First-principles data

We ran r²SCAN+rVV10 on a lone Rh ad-atom directly on GaN(10-10), with no layer in between and found that its d_min(adatom–N) at the lowest-energy adsorption site is 2.23 angstrom, its Δz from the clean surface's topmost atom, at the most stable binding site is 1.49 angstrom, its QTAIM (Bader) charge at the minimum-energy site is 0.10 e and its absolute Hirshfeld spin moment of the adatom at its most stable site is 1.02 μB.
When a single Ru adatom on Ru(0001) with a quarter monolayer of N is calculated with DFT (PBEsol) (remark: functionals disagree on its spin; the added element's arrangement is assumed), the nearest-neighbour distance to N at the saddle point for the most facile hop is 1.85 angstrom, the perpendicular height at the transition state for the most favourable hop, referenced to the clean surface's highest atom is 0.90 angstrom, the Bader charge at the saddle point for the most favorable hop is 0.32 e and the adatom local spin magnetic moment, magnitude, by Hirshfeld analysis at the saddle of the minimum-barrier hop is 0.00 μB.